{"compound": "spinel In2MgS4", "method": "r2SCAN+rVV10", "magnetization M [μ_B/atom]": 0.00}